Computed values

When a random alloy of Ge0.633Hg0.367Te (R3m) is calculated with r2SCAN+rVV10, the mean first-shell distance R for Ge–Te pairs is 3.00 Å and the mean first-shell distance R for Hg–Te pairs is 3.07 Å.
We ran DD-RSH-CAM on the point defect Vac_{H} in C4H2Cl2N4O2 (C2/c) (8f site at (0.1, 0.07, 0.01)) and found that its donor level (0/+) above Ev is 2.64 eV, its donor ionization energy (0/+) is 2.59 eV, its acceptor ionization energy (-/0) is 3.33 eV and its acceptor level (-/0) below Ec is 1.90 eV.
We ran r2SCAN on the (10-11) surface of AgInS2 (R-3m) (ending in half a plane of Ag over S) and found that its displacement of surface silver atoms away from the middle of the slab is -0.96 Å.
When the point defect Cl_{O} in M-Ta3LiO8 (8f site at (0.15, 0.05, 0.06)) is calculated with r2SCAN with HSE06 band edges, the ZPL (h⁺ capture at q = 0) is 4.50 eV, the lattice reorganization energy λ (h⁺ capture, initial q = 0) is 0.73 eV, the mean energy of the phonons coupled to hole capture by a centre of charge 0 is 80 meV, the lower-bound estimate of the Huang–Rhys parameter S for hole trapping in charge state 0 is 9.1, the classical hole capture barrier from the configuration coordinate diagram (initial charge 0) is 4.86 eV and the emission peak energy for radiative hole capture in charge state 0 is 3.77 eV.
When the (Ta_{Zr} + H_{i}) complex in baddeleyite (ZrO2) is calculated with r2SCAN, the pairing energy (energy cost of separating the pair) for Ta_{Zr} (q = +1) + H_{i} (q = +1) -> (Ta_{Zr}-H_{i}) (q = +2) is -0.11 eV, the pairing energy (energy cost of separating the pair) for Ta_{Zr} (q = +1) + H_{i} (q = -1) -> (Ta_{Zr}-H_{i}) (q = 0) is 0.45 eV and the pairing energy (energy cost of separating the pair) for Ta_{Zr} (q = 0) + H_{i} (q = -1) -> (Ta_{Zr}-H_{i}) (q = -1) is 0.14 eV.
We ran r2SCAN with HSE06 band edges on the point defect Vac_{Ti} in Sn7TiO16 (Immm) and found that its ZPL (h⁺ capture at q = -1) is 1.90 eV and its lattice reorganization energy λ (h⁺ capture, initial q = -1) is 1.41 eV.
We ran r2SCAN with HSE06 band edges on the point defect Mg_{Al} in kyanite (Al2SiO5) (P-1) (2i position, fractional coordinates 0.45, 0.7, 0.7) (remark: further charges may be stable) and found that its acceptor ionization energy (-/0) is 1.49 eV and its acceptor level (-/0) below Ec is 6.21 eV.
When the (10-1) surface plane of Fe2B2O5 (P-1) (O-terminated, with Fe, B and O beneath) is calculated with r2SCAN+U, the surface energy per unit area is 0.58 J/m².